SiCl4 adsorption complex on OH-covered amorphous InGaZnO4, with 6.9 OH groups/nm², coverage 0.86 per nm², intact / RPBE-D3//r2SCAN+rVV10 (remark: not checked against measurements; one small patch, and a learned potential made the glass; the surface is metastable, as it has a lower form; at best metastable, as a reacted form is lower in r2SCAN+rVV10) / adsorption energy (negative if bound): -0.68 eV
Ti(NMe2)4 adsorbed on Ge(100)-(2×1), with one Cl on each dimer atom, coverage 0.78 per nm², intact / rev-vdW-DF2//r2SCAN+rVV10 (remark: not checked against measurements; the gap nearly closes, so it's sensitive to the cell and method; at best metastable, as a reacted form is lower in r2SCAN+rVV10) / adsorption energy (negative if bound): -0.59 eV
Cl2 adsorbate on the (101) surface of α-cristobalite SiO2 bearing 2.4 Me3SiO– and 2.4 OH groups per nm², coverage 0.61 per nm², intact / r2SCAN+rVV10 (remark: not checked against measurements; distant slab atoms move, so it may depend on the cell's size; one of several forms of this termination; at best metastable, as a reacted form is lower in r2SCAN+rVV10) / adsorption energy (negative if bound): -0.39 eV
W(NtBu)2(NMe2)2 adsorbed on β-Si3N4(0001) with 6.0 F and 6.0 NH per nm², coverage 0.67 per nm², intact / rev-vdW-DF2//r2SCAN+rVV10 (remark: not checked against measurements) / adsorption energy (negative if bound): -0.63 eV
SiH2I2 adsorbed on Si-terminated C49-TiSi2(021) (axes a < c < b) / RPBE//rev-vdW-DF2 (remark: the same calculation in rev-vdW-DF2 missed its lab check) / adsorption energy E_ads (negative = bound): 0.23 eV / formation energy relative to HI(g), SiH4(g) and H2(g): -1.00 eV
Ru(acac)2(CO)2 adsorbed on Ru(0001) precovered with 13.2 Al per nm², 1.59 nm² cell, acac: acetylacetonate / r2SCAN+rVV10//rev-vdW-DF2 (remark: the same calculation in rev-vdW-DF2 missed its lab check on clean surfaces; the surface itself rearranges; the search may have missed a lower arrangement of the layer) / adsorption energy E_ads (negative = bound): -3.06 eV / change in adsorbate binding energy from the clean surface (positive = weakened, negative = strengthened): 0.63 eV
N2(ads) on B-precovered Mo(110) with an B areal density of 23.2 × 10^14 cm⁻², 1.12 nm² cell / r2SCAN+rVV10//rev-vdW-DF2 (remark: the same calculation in rev-vdW-DF2 missed its lab check on clean surfaces) / adsorption energy E_ads (negative = bound): -0.32 eV / change in adsorbate binding energy from the clean surface (positive = weakened, negative = strengthened): 1.48 eV
WCl6 adsorbed on hydroxylated α-Al2O3(0001), with 15.3 bridging OH per nm², coverage 0.73 per nm², intact / r2SCAN+rVV10 (remark: not checked against measurements; the gap nearly closes, so it's sensitive to the cell and method) / adsorption energy (negative if bound): -0.56 eV